{"compound": "clean TiN(100)", "system": "surface Ti atom (bonded to 5 N, and to O of the adsorbate; 0.1 Å below the adsorbate-free surface's top heavy atom; one of 3 alike) beside intact adsorbed tricarbonyl(1,3-cyclohexadiene)ruthenium, adsorbed at an areal density of 0.86/nm²", "method": "PBEsol ΔSCF on r2SCAN+rVV10 geometries", "remark": "its lab check passed, but had no case like this", "Ti 2p3/2 CLS relative to the substrate component [eV]": 0.14}
{"compound": "clean C54 TiSi2(001) surface", "system": "surface Ti atom (bonded to 7 Si, and to Cl of the adsorbate; 0.1 Å above the adsorbate-free surface's top heavy atom) beside reacted HCl (split into Cl (on Ti) and H (on Si and Ti)), adsorbed at an areal density of 0.64/nm²", "method": "RPBE ΔSCF on r2SCAN+rVV10 geometries", "remark": "its lab check passed, but had no case like this; the thin slab distorts; the surface is metastable, as it has a lower form; includes a rearrangement of the slab; other products may be lower", "Ti 2p3/2 CLS relative to the substrate component [eV]": 0.63}